{"compound": "PtGa", "space_group": "P63/mmc", "system": "(10-10) facet", "method": "r²SCAN", "electron work function [eV]": 4.5}